Simulation summary

With r2SCAN meta-GGA, we obtain for LaGa2Sn (P4/mmm) a N(EF) of 0.56 per eV per atom.
With r2SCAN meta-GGA, we obtain for Ta₂MoRh intermetallic (Fm3̄m) a N(EF) of 0.81 per eV per atom.